## monoclinic BaSrPd2Ag in C2, monoclinic
r2SCAN+rVV10 results
density of electronic states g(E) within roughly 0.4 eV on either side of the Fermi level: 0.368 states/eV per atom
enthalpy of mixing ΔH_mix from the Immm end members Sr2Pd2Ag and Ba2Pd2Ag: 6.272 meV atom⁻¹

## orthorhombic TiNbPd4 in Cmmm, orthorhombic
WC results
density of electronic states g(E) within roughly 0.4 eV on either side of the Fermi level: 0.562 states/eV per atom

## tetragonal Ta2RhAu in P4/mmm, tetragonal
DFT-PBEsol results
density of electronic states g(E) within roughly 0.4 eV on either side of the Fermi level: 0.631 states/eV per atom
frequency of the highest optical mode at Γ in the computed cell: 207.7 1/cm
enthalpy of mixing ΔH_mix from the P4/mmm end members TaRh and TaAu: -19.98 meV atom⁻¹

## TiZn5 in P2/m
r2SCAN+D3(BJ)-ATM results
density of electronic states g(E) within roughly 0.4 eV on either side of the Fermi level: 0.429 states/eV per atom

## rhombohedral Ti4Ru in R-3m, rhombohedral
DFT (LDA) results
density of electronic states g(E) within roughly 0.4 eV on either side of the Fermi level: 1.068 states/eV per atom

## tetragonal VRhPtZn in I-4m2, tetragonal
DFT-PBEsol results
remark: doubtful: it relaxed to a cell whose proportions differ from the given one's by over 8%
density of electronic states g(E) within roughly 0.4 eV on either side of the Fermi level: 0.840 states/eV per atom
degree of spin polarisation around E_F: 19.77 %
frequency of the highest optical mode at Γ in the computed cell: 271.1 1/cm
largest local spin magnetic moment μ_spin: 0.246 μB

## monoclinic Cd3Sn3Se2Te4 in C2/m, monoclinic
DFT-HSE06 results
density of electronic states g(E) within roughly 0.4 eV on either side of the Fermi level: 0.102 states/eV per atom

## monoclinic InBiS2 in C2/m, monoclinic
DFT-r2SCAN results
density of electronic states g(E) within roughly 0.4 eV on either side of the Fermi level: 0.136 states/eV per atom